MgPtSn in F-43m | GGA-PBEsol | density: 9.07 g/cm^3 | DOS(E_F): 0.43 per eV per atom
tetragonal CaSi₂ | r²SCAN | density: 2.61 g/cm^3 | ΔE vs. competing phases: 24 meV per atom | atomization energy per atom: 4.21 eV per atom | DOS(E_F): 0.25 per eV per atom; vs experiment: density 2.58 g/cm³ (α-ThSi2 type, high-pressure high-temperature synthesised form, X-ray diffraction)
CuGa₂ in Fm3̄m, cubic | r²SCAN | density: 7.09 g/cm^3 | ΔE vs. competing phases: -19 meV per atom | atomization energy per atom: 3.29 eV per atom | DOS(E_F): 0.29 per eV per atom
HfGeTe4 in Pm | rev-vdW-DF2 | density: 6.71 g/cm^3 | ΔE vs. competing phases: 17 meV per atom; vs experiment: HfGeTe4 (orthorhombic, Cmc21): density 7.35 g/cm³ (113 K, X-ray density)
Na₂PdH₄ in I4/mmm, tetragonal | r2SCAN+rVV10 | density: 2.93 g/cm^3 | ΔE vs. competing phases: -4 meV per atom | atomization energy per atom: 2.60 eV per atom
HgZnI₄ in I4̄, tetragonal | r²SCAN | density: 5.21 g/cm^3 | ΔE vs. competing phases: 1 meV per atom | atomization energy per atom: 1.70 eV per atom
LaBe2B2O6F in Pmn21 | r2SCAN+rVV10 | density: 4.72 g/cm^3 | ΔE vs. competing phases: 39 meV per atom | atomization energy per atom: 6.71 eV per atom
Li₃W₂O₇ in Cmc2₁, orthorhombic | r2SCAN+rVV10 | density: 6.82 g/cm^3 | ΔE vs. competing phases: 59 meV per atom | atomization energy per atom: 5.81 eV per atom | DOS(E_F): 0.26 per eV per atom
monoclinic NaNiO₂ | r²SCAN | density: 4.83 g/cm^3 | ΔE vs. competing phases: -24 meV per atom | atomization energy per atom: 4.26 eV per atom; vs experiment: density 4.72 g/cm³ (monoclinic low-temperature form)
Cs₂Cd₂Te₃ in P4₁2₁2, tetragonal | r2SCAN+rVV10 | density: 5.03 g/cm^3 | ΔE vs. competing phases: 61 meV per atom | atomization energy per atom: 2.56 eV per atom
ThMo₆Te₃Se₅ in R3, rhombohedral | r2SCAN+rVV10 | density: 7.88 g/cm^3 | atomization energy per atom: 4.89 eV per atom
Sm₈Bi₃O₉ in I4̄m2, tetragonal | r2SCAN+rVV10 | density: 8.15 g/cm^3 | ΔE vs. competing phases: 48 meV per atom | DOS(E_F): 0.09 per eV per atom
Lu₅Zr₂TiN₈ in C2/m, monoclinic | GGA-PBEsol | density: 10.44 g/cm^3 | ΔE vs. competing phases: 37 meV per atom | DOS(E_F): 0.24 per eV per atom
Li₂Cu₈B₁₉C₂₂N₁₉I₁₀ in P1, triclinic | r2SCAN+rVV10 | density: 3.76 g/cm^3 | ΔE vs. competing phases: 44 meV per atom | atomization energy per atom: 6.12 eV per atom
Zn₅Te₄S in Imm2, orthorhombic | r2SCAN+rVV10 | density: 5.52 g/cm^3 | ΔE vs. competing phases: 30 meV per atom | atomization energy per atom: 2.74 eV per atom
Mg₂Rh₂B in Immm, orthorhombic | r²SCAN | density: 6.17 g/cm^3 | atomization energy per atom: 4.68 eV per atom | DOS(E_F): 0.21 per eV per atom
CsBaP in Pnma | r2SCAN+rVV10 | density: 4.40 g/cm^3 | ΔE vs. competing phases: -58 meV per atom | atomization energy per atom: 3.11 eV per atom
Sr2Pb2CePrCu3O10 in Cm | r2SCAN+U | density: 7.30 g/cm^3 | ΔE vs. competing phases: 16 meV per atom
K₃MoO₄ in P2₁/c, monoclinic | r2SCAN+U | density: 3.12 g/cm^3 | ΔE vs. competing phases: 7 meV per atom
Cr₂Te₂Se in R3̄m, rhombohedral | r2SCAN+rVV10 | density: 6.11 g/cm^3 | ΔE vs. competing phases: 52 meV per atom | atomization energy per atom: 3.55 eV per atom
Co₃Ge₂As in P6̄2m, hexagonal | r²SCAN | density: 8.05 g/cm^3 | ΔE vs. competing phases: 99 meV per atom | atomization energy per atom: 4.18 eV per atom | DOS(E_F): 0.50 per eV per atom
Li₆Cu₂ZnGe₃ in Imm2, orthorhombic | r2SCAN+rVV10 | density: 4.76 g/cm^3 | ΔE vs. competing phases: 0 meV per atom | atomization energy per atom: 3.00 eV per atom | DOS(E_F): 0.22 per eV per atom
fluorite-type PtSn₂ | r²SCAN | density: 10.54 g/cm^3 | ΔE vs. competing phases: -13 meV per atom | DOS(E_F): 0.30 per eV per atom
beta-HfB₂O₅ | r²SCAN | density: 6.87 g/cm^3 | ΔE vs. competing phases: -15 meV per atom | atomization energy per atom: 7.14 eV per atom